First-principles data

Compound & System & Functional & Remark & Result \\
\hline
PF$_3$ adsorbate on Rh(211) & - & rev-vdW-DF2 & - & shortest interfacial P–Rh bond, adsorbate P to surface Rh 2.15 Å; r(F–P) within the adsorbate 1.58 Å \\
β-Si$_3$N$_4$(0001) termination carrying 6.0 NH$_2$ + 6.0 NH per nm² & surface N atom (bonded to H and Si, and to Ti of the adsorbate; donating an H bond to N; 0.1 Å above the adsorbate-free surface's top heavy atom) beside the adsorbed product of the step N-H* + Ti(OiPr)4 → N-Ti(OiPr)3* + iPrOH, surface concentration Γ = 0.67 nm⁻² & r2SCAN ΔSCF on r2SCAN+rVV10 geometries & its lab check passed, but had no case like this; the product may have lower forms & N 1s binding energy (referenced to the vacuum level of the adsorbate-free surface, calibrated to one measured line) 400.79 eV; ΔE$_B$(N 1s) relative to the substrate line 0.37 eV; initial-state component of the N 1s binding energy shift with respect to the substrate line 0.46 eV; final-state term of ΔE$_B$(N 1s) relative to the substrate peak -0.09 eV \\